First-principles data

a free-standing (101) film of 6 cation layers cut from tetragonal (P42/nmc) ZrO2, indexed on a 3.6 × 3.6 × 5.2 Å cell, bare, doped with 1 La for Zr and 1 interstitial H per 45 Å² cell, dopants in the outermost cation layer / r²SCAN+rVV10 (remark: not checked against measurements) / dopant formation energy with H$_2$O and hexagonal La$_2$O$_3$ as sources and monoclinic ZrO$_2$ as sink: -2.275 eV per La / ΔE$_{vac}$(doped) − ΔE$_{vac}$(undoped) with ΔE$_{vac}$ taken as dopant-side face minus far face: -1.17 eV
Pca2_1 Hf$_{0.5}$Zr$_{0.5}$O$_2$ (001) slab in vacuum (6 cation layers), polar axis c, Hf and Zr in alternate planes, 1×2 cell, with 2 × (OH⁻ added on the positive face and H⁺ added on the negative face), doped with 2 La for Hf and 1 O vacancy per 53 Å² cell, dopants in the middle layers / PBEsol on r²SCAN+rVV10 geometries (remark: not checked against measurements; the doped film is only metastable) / La doping energy ΔE with uptake of La$_2$O$_3$ (hexagonal) and release of HfO$_2$ (monoclinic): 0.291 eV per La
a free-standing (001) film of 6 cation layers cut from polar orthorhombic (Pca21) HfO2, polar axis c, 1×2 cell, with 2 × (OH⁻ added on the positive face and H⁺ added on the negative face), doped with 2 La for Hf and 1 O vacancy per 52 Å² cell, dopants in the middle layers / r²SCAN on r²SCAN+rVV10 geometries (remark: not checked against measurements; the doped film is only metastable) / La doping energy ΔE with uptake of La$_2$O$_3$ (hexagonal) and release of HfO$_2$ (monoclinic): 0.156 eV per La